Calculated properties

hydroxylated monoclinic ZrO<sub>2</sub>(-111) (bridging OH density 4.5 nm⁻²), band of the O-H stretch of OH bonded to Hf and two Zr (one mode per cell) at the reacting site after the step O-HfCl3* + H2O → O-HfCl2(OH)* + HCl (earlier: HfCl4 binds at O-H and loses Cl as HCl), cell area 1.3 nm²; r²SCAN+rVV10 (remark: the product may have lower forms); ⟨d⟩ of the stretching bonds 0.967 Å; longitudinal interatomic force constant (Cartesian IFC) of the bond 47.3 eV/Å²
SiO<sub>2</sub>(101) (α-cristobalite, 4.9 single silanols/nm²), band of the Si-O stretch of OH bonded to Si (mixed with the motion of the slab's own bonds; the higher in wavenumber of 2 such; 2 modes per cell) at the reacting site after the step O-H* + SiMe2(NMe2)2 → O-SiMe(NMe2)2* + CH4, cell area 1.6 nm²; r²SCAN+rVV10 (remark: the product may have lower forms); ⟨d⟩ of the stretching bonds 1.620 Å; longitudinal interatomic force constant (Cartesian IFC) of the bond 27.0 eV/Å²; relative contribution of the named vibration to the band 69 %
(110)-oriented silicon with hydrogen surface termination outside the reaction site, band of the Si-H stretch of SiH bonded to Ge and two Si (one mode per cell) at the reacting site after the step PH3(g) → PH2* + H* (at two bonded surface atoms (bare Ge and bare Ge)), cell area 1.3 nm²; DFT (PBEsol) (remark: the product may have lower forms); ⟨d⟩ of the stretching bonds 1.509 Å
AlN(10-10) with 1 ML OH atop surface Al and 1 ML H atop surface N (one per site), band of the C-H stretch of CH3 bonded to N (the highest in wavenumber of 3 such; one mode per cell) at the reacting site after the step O-H* + Hf(NMe2)4 → O-Hf(NMe2)3* + HNMe2, cell area 0.9 nm²; rev-vdW-DF2 (remark: the product may have lower forms); ⟨d⟩ of the stretching bonds 1.102 Å
β-Si<sub>3</sub>N<sub>4</sub>(0001) with surface densities of 6.0 nm⁻² for NH<sub>2</sub> and 6.0 nm⁻² for NH, band of the symmetric N-H stretch of NH2 bonded to Si (one mode per cell) at the reacting site after the step N-HfCl(NH2)2* + NH3 → N-Hf(NH2)3* + HCl (earlier: HfCl4 binds at N-H and loses Cl as HCl, then NH3 replaces the grafted group's Cl with NH2, releasing HCl (twice)), cell area 1.5 nm²; r²SCAN+rVV10 (remark: the product may have lower forms); ⟨d⟩ of the stretching bonds 1.014 Å; longitudinal interatomic force constant (Cartesian IFC) of the bond 41.0 eV/Å²
hydroxylated alpha-Al<sub>2</sub>O<sub>3</sub> (0001) carrying 15.3 × 10¹⁴ bridging OH/cm², band of the antisymmetric C-H stretch of CH2 bonded to C and Si (mixed with the antisymmetric C-H stretch of CH3 bonded to C; one mode per cell) at the reacting site after the step O-H* + Si(nPr)Cl3 → O-Si(nPr)Cl2* + HCl, cell area 1.4 nm²; rev-vdW-DF2 (remark: the product may have lower forms); ⟨d⟩ of the stretching bonds 1.103 Å
amorphous InGaZnO<sub>4</sub> with 6.9 OH/nm², band of the Si-H stretch of SiH3 bonded to O (the 2nd highest in wavenumber of 3 such; one mode per cell) at the reacting site after the step O-H* + SiH3(NiPr2) → O-SiH3* + HNiPr2, cell area 1.2 nm²; rev-vdW-DF2 (remark: one small patch, and a learned potential made the glass; the product may have lower forms); ⟨d⟩ of the stretching bonds 1.502 Å
Ru(0001) with a (2×2) O adlayer at quarter-monolayer coverage in hcp hollows, band of the antisymmetric Ru-O stretch of O bonded to C and three Ru (one mode per cell) at the reacting site after the step MeOH → OMe* + H* (MeOH dissociates at a bond to H), cell area 1.0 nm²; rev-vdW-DF2 (remark: the product may have lower forms); ⟨d⟩ of the stretching bonds 2.142 Å
TiN(111) capped by a complete O layer occupying the sites the next N layer would take, one O in three bearing H, band of the O-H stretch of OH bonded to three Ti (one mode per cell) at the reacting site before the step O-H* + SiMe3(NMe2) → O-SiMe3* + HNMe2, cell area 0.9 nm²; DFT (PBEsol) (remark: an idealized termination); ⟨d⟩ of the stretching bonds 0.972 Å
pristine Ir(111) slab, band of the C-H stretch of CH bonded to two C and Ru (the higher in wavenumber of 2 such; 6 modes per cell) at the reacting site after the step Ru(EtCp)2 → C14H17Ru* + H* (Ru(EtCp)2 dissociates at a C-H bond of an ethyl's CH3), cell area 1.0 nm²; r²SCAN+rVV10 (remark: the product may have lower forms); ⟨d⟩ of the stretching bonds 1.081 Å; longitudinal interatomic force constant (Cartesian IFC) of the bond 33.7 eV/Å²
pristine W(110) slab, band of the antisymmetric W-C stretch of C bonded to O and three W (mixed with the symmetric W-O stretch of O bonded to C and two W; the higher in wavenumber of 2 such; one mode per cell) at the reacting site after the step Mo(CO)6 → Mo(CO)5* + CO*, cell area 1.1 nm²; DFT (PBEsol) (remark: the product may have lower forms); ⟨d⟩ of the stretching bonds 2.119 Å
HfO<sub>2</sub>(-111) (monoclinic, hydroxylated, terminal OH 2.3/nm², bridging OH 2.3/nm²), band of the Hf-O stretch of OH bonded to Al and Hf (one mode per cell) at the reacting site after the step O-H* + AlMe3 → O-AlMe2* + CH4, cell area 1.3 nm²; r²SCAN+rVV10 (remark: the product may have lower forms); ⟨d⟩ of the stretching bonds 2.170 Å; longitudinal interatomic force constant (Cartesian IFC) of the bond 5.7 eV/Å²
pristine Mo(110) slab, band of the Mo-O stretch of O bonded to C and Mo (one mode per cell) at the reacting site after the step W(CO)6 → W(CO)5* + CO*, cell area 1.1 nm²; DFT (PBEsol) (remark: the product may have lower forms); ⟨d⟩ of the stretching bonds 2.080 Å
pristine Pt(111) slab, band of the Mo-Cl stretch of Cl bonded to Mo (one mode per cell) at the reacting site after the step MoO2Cl2 → MoO2Cl* + Cl*, cell area 1.1 nm²; DFT (PBEsol) (remark: the product may have lower forms); ⟨d⟩ of the stretching bonds 2.245 Å
pristine Rh(111) slab, band of the C-H stretch of CH3 bonded to two Rh (the lower in wavenumber of 2 such; one mode per cell) at the reacting site after the step OMe* → O* + CH3* (earlier: OMe is adsorbed alone), cell area 1.0 nm²; rev-vdW-DF2 (remark: the product may have lower forms); ⟨d⟩ of the stretching bonds 1.153 Å